Calculated properties

1. p(2×2) asymmetric-dimer phase of clean Si0.5Ge0.5(100), surface Ge atom (bonded to 2 Si and Ge, and to F of the adsorbate; 0.5 Å below the adsorbate-free surface's top heavy atom) beside reacted SF6 (split into F3S (on Ge), F (on Ge) and 2 × F (on Si)), coverage 0.82 per nm²: r2SCAN+rVV10 (remark: one random arrangement of the alloy; other products may be lower) shortest Ge-Si bond distance 2.41 Å, d_max(Ge–Si) 2.47 Å, Ge–Ge bond length 2.44 Å, surface–adsorbate Ge–F bond length 1.75 Å